Simulation summary

r2SCAN run on Ca8Al2Bi (space group Immm) finished: formation energy per atom = -0.27 eV atom⁻¹
r2SCAN + spin-orbit coupling run on GaHTe (space group Cm, monoclinic) finished: r2SCAN+SOC band gap = 1.46 eV